r2SCAN meta-GGA gives tetragonal YTi2Pd9 intermetallic (P4/mmm) an interband contribution to ε2 at 0.5 eV of 4.8, an interband contribution to ε2 at 0.75 eV of 5.3, an interband contribution to ε2 at 1 eV of 17, an interband contribution to ε2 at 1.25 eV of 27, an interband contribution to ε2 at 1.5 eV of 44 and an interband contribution to ε2 at 2 eV of 42.
r2SCAN+rVV10 shifted to the HSE06 gap predicts that triclinic C8H11NO7 (P-1) has a static refractive index n(0) of 1.78, a high-frequency dielectric constant ε∞ of 3.17, a refractive index at 589 nm of 1.86, a long-wavelength Δn of 0.426, an optical anisotropy Δn (589 nm) of 0.525 and a photon energy hν at the 1 per micron onset of direct absorption of 3.24 eV.
r2SCAN+rVV10 gives monoclinic Cs5TlBr6 (cesium thallium bromide) (C2/m) an average volume per atom of 45.0 A^3/atom.
r2SCAN+U gives A-site-ordered perovskite BaLaCo2O6 (P4/mmm) an absolute value of eQV_zz/h at the lanthanum nucleus of 17.8 MHz, a highest ν_NQR(La) of 3.82 MHz, an EFG tensor eigenvalue Vzz for Co of 14.3 ×10²¹ V/m², a quadrupole asymmetry parameter for cobalt of 0.00, an absolute value of eQV_zz/h at the cobalt nucleus of 145 MHz and a highest ν_NQR(Co) of 31.1 MHz.
r2SCAN+rVV10 gives trigonal LiHgPaCl6 (lithium mercury protactinium chloride) (P-31c) an E_hull of 72 meV atom⁻¹, a cohesive energy (E_coh) of 3.75 eV per atom, a density of 3.56 g/cm³ and an energy of formation including the spin-orbit interaction of -1.849 eV per atom.
r2SCAN+U shifted to the HSE06 gap gives monoclinic LaU2O6 (lanthanum uranium oxide) (P21) a static refractive index n(0) of 2.30, a high-frequency dielectric constant ε∞ of 5.28, a refractive index at 589 nm of 2.79, a long-wavelength Δn of 0.181, an optical anisotropy Δn (589 nm) of 0.617 and a photon energy hν at the 1 per micron onset of direct absorption of 1.82 eV.
r2SCAN meta-GGA predicts that orthorhombic Sr6Pd2Pt intermetallic (Pnnm) has a per-atom electron population of the occupied Pd(4d) states of 9.8, an occupied Pd 4d band center relative to the Fermi level of -2.74 eV, a per-atom electron population of the occupied Pt(5d) states of 9.6 and an occupied Pt 5d band center relative to the Fermi level of -2.89 eV.
r2SCAN meta-GGA gives orthorhombic La2RhPd2 intermetallic (Amm2) an interband contribution to ε2 at 3 eV of 16 and an interband contribution to ε2 at 5 eV of 8.3.
r2SCAN+rVV10 predicts that trigonal Mn2CrTe6 (manganese chromium telluride) (P-31m) has a bulk modulus B of 35 GPa.
r2SCAN meta-GGA predicts that monoclinic Hf2RhIrAs2 (hafnium rhodium iridium arsenide) (Pm) has an E_hull of 0.0 meV atom⁻¹, a cohesive energy (E_coh) of 6.21 eV per atom, a density of 11.9 g/cm³ and an energy of formation including the spin-orbit interaction of -1.033 eV per atom.
r2SCAN meta-GGA gives MgCuAu4Al2 (R-3m) a volume-normalised absorption cross-section of a small spherical particle in water over 400–700 nm of 13 μm²/μm³ and a volume-normalised absorption cross-section of a small spherical particle in water over 700–1350 nm of 3.6 μm²/μm³.
r2SCAN meta-GGA predicts that monoclinic AgAl2O(BO3)2 (C2) has a net spin moment of 0.08 μ_B/atom.
r2SCAN meta-GGA predicts that tetragonal Ti2WAu intermetallic (P4/mmm) has an intensity reflection coefficient at 450 nm of 54 %, an intensity reflection coefficient at 550 nm of 60 %, an intensity reflection coefficient at 633 nm of 57 % and an intensity reflection coefficient at 650 nm of 57 %.
r2SCAN meta-GGA gives Ba5In (C2/m) a modulus of rigidity of 7.2 GPa, a modulus of elasticity of 17.4 GPa, a ν of 0.21, a density of 3.88 g/cm³, a bulk modulus (K) of 9.6 GPa and an elastic anisotropy (universal index) of 0.53.
r2SCAN meta-GGA gives monoclinic Hf2Ti3C4 (hafnium titanium carbide) (C2/m) an average imaginary part of the interband relative permittivity (800–2500 nm) of 19.
r2SCAN shifted to the HSE06 gap predicts that AgGaGeS4 (P1) has a n (λ = 589 nm, E at 40° to a) of 2.44, an index of refraction at 50° to the b-axis for a wavelength of 589 nm of 2.45 and a principal refractive index at 589 nm (axis inclined 41° to c) of 2.48.
r2SCAN meta-GGA gives cubic Laves phase Au2Pb an interband contribution to ε2 at 3 eV of 13 and an interband contribution to ε2 at 5 eV of 7.0.
r2SCAN meta-GGA predicts that SrPt2CuAl (I-4m2) has a Fermi-level DOS including spin-orbit effects of 0.43 per eV per atom.
r2SCAN meta-GGA gives tetragonal NiRhPdPt intermetallic (I-4m2) a N(EF) of 0.93 per eV per atom.
r2SCAN meta-GGA gives PdPt4Cu (P4/mmm) an interband contribution to ε2 at 0.5 eV of 121, an interband contribution to ε2 at 0.75 eV of 69, an interband contribution to ε2 at 1 eV of 51, an interband contribution to ε2 at 1.25 eV of 38, an interband contribution to ε2 at 1.5 eV of 31 and an interband contribution to ε2 at 2 eV of 19.
r2SCAN+rVV10 gives monoclinic Pt3Bi4 intermetallic (C2/m) an average volume per atom of 24.5 A^3/atom.
r2SCAN meta-GGA gives SmAg2In (Fm-3m) an intensity reflection coefficient at 450 nm of 47 %, an intensity reflection coefficient at 550 nm of 58 %, an intensity reflection coefficient at 633 nm of 54 % and an intensity reflection coefficient at 650 nm of 53 %.
r2SCAN+rVV10 predicts that SrGa2Se4 (Cccm) has a modulus of rigidity of 22.5 GPa, a modulus of elasticity of 55.8 GPa, a ν of 0.24, a density of 4.85 g/cm³, a bulk modulus (K) of 35.1 GPa and an elastic anisotropy (universal index) of 0.41.
r2SCAN meta-GGA predicts that trigonal Sr2Ca3Mg4 intermetallic (P-3m1) has a volume-normalised absorption cross-section of a small spherical particle in water over 400–700 nm of 44 μm²/μm³ and a volume-normalised absorption cross-section of a small spherical particle in water over 700–1350 nm of 6.2 μm²/μm³.
r2SCAN meta-GGA gives orthorhombic BaAsF5 (Pbcm) a stiffness matrix element C11 of 45.7 GPa, a stiffness matrix element C12 of 14.2 GPa, a stiffness matrix element C13 of 19.8 GPa, a stiffness matrix element C22 of 40.2 GPa, a stiffness matrix element C23 of 15.1 GPa and a stiffness matrix element C33 of 57.7 GPa.
r2SCAN meta-GGA gives tetragonal Fe5AlSi4 (iron aluminum silicide) (P4/mmm) an average Fe Bader charge of -0.84 e, an average Al Bader charge of 2.09 e and an average Si Bader charge of 0.53 e.
r2SCAN meta-GGA predicts that tetragonal CoNi intermetallic (P4/nmm) has an ε1 at 633 nm of -10 and an imaginary relative permittivity (2nk) at 633 nm of 20.
r2SCAN meta-GGA gives tetragonal Au3Cd5 intermetallic (I4/mcm) a Fermi-level DOS including spin-orbit effects of 0.16 per eV per atom.
r2SCAN meta-GGA predicts that Tl2Pb2Ge2O7 (P-3m1) has an absolute value of eQV_zz/h at the germanium nucleus of 42.6 MHz and a highest ν_NQR(Ge) of 7.10 MHz.
r2SCAN+rVV10 shifted to the HSE06 gap gives monoclinic Rb2SeS3 (C2/c) a photon energy hν at the 10 per micron onset of direct absorption of 1.84 eV and an ideal PCE at 0.5 μm absorber thickness (direct transitions only) of 24.7 %.
r2SCAN meta-GGA predicts that hexagonal Hf4AlC2Bi (P-6m2) has an EFG tensor eigenvalue Vzz for Bi of -44.1 ×10²¹ V/m², a quadrupole asymmetry parameter for bismuth of 0.00, an absolute value of eQV_zz/h at the bismuth nucleus of 450 MHz and a highest ν_NQR(Bi) of 75.0 MHz.
r2SCAN+rVV10 predicts that triclinic AgOs2F12 (silver osmium fluoride) (P-1) has a Drude plasma energy ħΩ_p of 0.33 eV, a square root of the mean-square Fermi velocity of 0.49 ×10⁵ m/s, a ρ0λ product of 235 ×10⁻¹⁶ Ω m², a minimum plasma frequency of 0.24 eV, a Drude plasma energy (maximum over directions) of 0.39 eV and a ρλ product along the best axis of 176 ×10⁻¹⁶ Ω m².